Computed values

According to LDA, the CdSnTe2 (11-20) surface (#166) (4.4 Å thick film) has an IP of 5.17 eV.
At the rVV10 level, a sheet of ordered W0.5Mo0.5Te2 (#51) (2-layer) shows an IP of 4.89 eV.
At the BLYP+D3 level, the orthorhombic zinc monoarsenide (010) surface (11.0 Å thick film) shows an IP of 4.53 eV.
According to PBE+rVV10L, the ordered In0.5Al0.5N (110) surface (#122) (10.0 Å thick film) has an IP of 5.36 eV.